DFT-r2SCAN gives SrLiN2 (Amm2, No. 38) (remark: the magnetic order is undecided) a net magnetic moment μ of 0.00 μ_B/atom.

DFT-r2SCAN gives VTaBa3O8 (P-3, No. 147) a net magnetic moment μ of 0.00 μ_B/atom.